First-principles data

TlLi2AsS4 in I-42m, (100)-oriented surface, 6.6 Å thick layer by r2SCAN meta-GGA -> E_vac − E_VBM 6.27 eV
Ag2S in P212121, (001)-oriented surface, 10.6 Å thick layer by PBEsol+D3 -> E_vac − E_VBM 5.41 eV
ZrSn2F8 in C2/m, nanosheet, N = 2 layers by HISS -> E_vac − E_VBM 7.53 eV
BiCuSF2 in Cmcm, (110)-oriented surface, 14.7 Å thick layer by HLE16 -> E_vac − E_VBM 6.89 eV